Computed values

Al₃Co₂Ba (Cmcm, #63) was studied in r2SCAN, where its states at the Fermi level per eV per atom of its element (Ba 5d) equals 0.59, its states at the Fermi level per eV per atom of its element (Co 3d) equals 0.79 and its states at the Fermi level per eV per atom of its element (Al 3p) equals 0.32.
FeEuNaH₆ (F4̄3m, #216) was studied in r2SCAN, where its electrons per atom (filled shells, H 1s) equals 1.2 and its band centre from the valence band top (filled shells, H 1s) equals -3.95 eV.
Within r²SCAN+rVV10, CsRb2YBr6 (P21/c) is found to have a mean Bader basin volume (Cs) of 39.5 Å³, a mean Bader basin volume (Rb) of 29.6 Å³, a mean Bader basin volume (Y) of 14.7 Å³ and a mean Bader basin volume (Br) of 44.3 Å³.
Within r2SCAN, Y2NiIn8 (P4/mmm) is found to have a mean Bader charge (Y) of 1.46 e, a mean Bader charge (Ni) of -0.51 e and a mean Bader charge (In) of -0.30 e.
Nb₂Sr₄O₉ (Immm, #71) was studied in r2SCAN, where its formation energy equals -3.1 eV per atom.
Within r2SCAN, AuCuLa₂ (Amm2, #38) is found to have a field gradient Vzz (Cu) of 3.47 ×10²¹ V/m², a field gradient's asymmetry (Cu) of 0.03, a quadrupole coupling size (Cu) of 18.5 MHz and a highest NQR line (Cu) of 9.23 MHz.
CuI₂Cl (P2₁/m, #11) was studied in r²SCAN+rVV10, where its quadrupole coupling size (I) equals 1892 MHz, its highest NQR line (I) equals 552 MHz, its field gradient Vzz (Cl) equals 7.12 ×10²¹ V/m², its field gradient's asymmetry (Cl) equals 0.64, its quadrupole coupling size (Cl) equals 14.1 MHz and its highest NQR line (Cl) equals 7.49 MHz.
CuYLa (I4mm, #107) was studied in r2SCAN, where its unscreened plasma energy of free electrons equals 3.10 eV, its least unscreened plasma energy over polarisations equals 2.25 eV, its lowest plasmon equals 11.36 eV, its plasmonic quality −ε1/ε2 at 633 nm equals 0.40, its sunlight absorbed by an opaque piece equals 38 % and its daylight through a 10 nm film equals 30 %.
Within r2SCAN, Au₄PtPd₄ (I4/mmm, #139) is found to have a bulk modulus of 180 GPa.
InCuAg₂Se₄ (I4̄2m, #121) was studied in r2SCAN, where its wavelength (dip in reflectance) equals 600 nm and its reflectance (dip in reflectance) equals 26 %.
CuTlCsF₆ (Imma, #74) was studied in r2SCAN, where its nearest neighbours (Cu–F) equals 1.86 Å, its nearest neighbours (Tl–F) equals 2.15 Å and its nearest neighbours (Cs–F) equals 3.26 Å.
AlTh₃C₃ (P4/mmm, #123) was studied in r2SCAN, where its resistivity times mean free path along worst axis equals 32.2 ×10⁻¹⁶ Ω m².
Within r2SCAN, Pa₄YS₅ (I4/m, #87) is found to have a site moments (Pa) of 0.13 μB.
Within r2SCAN, YSc (C2/m) is found to have a formation energy of 0.0 eV per atom.
Within r2SCAN, La12Ni6Ag (Im-3) is found to have a states at the Fermi level of 0.94 per eV per atom.
LaPd5Al2 (Immm) was studied in r2SCAN, where its mean Bader basin volume (La) equals 21.7 Å³, its mean Bader basin volume (Pd) equals 21.0 Å³ and its mean Bader basin volume (Al) equals 7.0 Å³.
Ag₂LaO₄ (C2/c, #15) was studied in r2SCAN, where its elastic constant (C46) equals -5.2 GPa.
BaSmCl5 (C2/c) was studied in r²SCAN+rVV10 shifted to the HSE06 gap, where its refractive index at 589 nm (at 43° from c) equals 1.87, its refractive index at 589 nm (at 46° from a) equals 1.90 and its refractive index at 589 nm (along b) equals 1.90.
Within r2SCAN, BiIn₅ (C2/m, #12) is found to have a mean Bader charge (In) of 0.05 e and a mean Bader charge (Bi) of -0.26 e.
Within r2SCAN, Hf2NiC (Cmcm) is found to have a reflectance (450 nm) of 49 %, a reflectance (550 nm) of 48 %, a reflectance (633 nm) of 49 % and a reflectance (650 nm) of 49 %.
Within r2SCAN, LaP₃O₉ (C222₁, #20) is found to have a gap slope with pressure of 110 meV/GPa, a calculated gap slope with log volume of -7.43 eV, a calculated least direct gap slope with log volume of -7.39 eV and a hydrostatic bulk modulus of 67.5 GPa.
C₁₂H₁₀Br₂CdN₄S₄ (P2₁2₁2, #18) was studied in r²SCAN+rVV10, where its energy above hull equals 238 meV/atom, its cohesive energy equals 4.66 eV/atom and its density equals 2.29 g/cm³.
Within r2SCAN, Zn₃PtIr₂Y₂La (Amm2, #38) is found to have a mean Bader charge (La) of 1.41 e, a mean Bader charge (Y) of 1.72 e, a mean Bader charge (Ir) of -1.80 e, a mean Bader charge (Pt) of -1.49 e and a mean Bader charge (Zn) of 0.08 e.
Ca2Ru12P7 (P-6) was studied in r2SCAN, where its nearest neighbours (Ru–P) equals 2.21 Å and its nearest neighbours (Ca–P) equals 2.93 Å.